First-principles data

At the r2SCAN meta-GGA level, AgGaSi2As4 (I-4) shows a modulus of rigidity of 41 GPa and a Young modulus of 103 GPa.
At the r2SCAN meta-GGA level, monoclinic Sr2SiO4 shows a B_0 of 92 GPa.